Calculated properties

## monoclinic CrPS4 (chromium thiophosphate) (space group C2/m), (111) face, terminated by S over S and Cr, from the bulk band edges
HSE results
conduction band minimum below the vacuum level: 4.22 eV

## tetragonal Sr2RhIrSi2 (space group P-4m2)
r²SCAN+rVV10 results
exfoliation energy: 54.4 meV/Å^2
per-atom exfoliation energy: 151 meV atom⁻¹
single-layer electronic density of states at the Fermi energy: 0.80 per eV per atom
monolayer work function: 2.72 eV
layer thickness between outermost atomic planes: 5.25 Å

## orthorhombic Sr4Fe4O11 (021) surface (space group Cmmm), terminated by Sr4O4 over O, from the bulk band edges
r²SCAN+U results
E_vac − E_VBM: 3.41 eV

## monoclinic hafnium dioxide, defect pair of La at the Hf position and S at the O position
HSE results
remark: the host may rearrange around La_Hf–S_O(+7); La_Hf–S_O(+7) may not be converged; the host may rearrange around La_Hf(+1); the host may rearrange around S_O(+6); S_O(+6) may not be converged; a level of La_Hf–S_O may be missing
binding energy Eb for La_Hf⁺ + S_O⁶⁺ → (La_Hf-S_O)⁷⁺ (positive if bound): 1.10 eV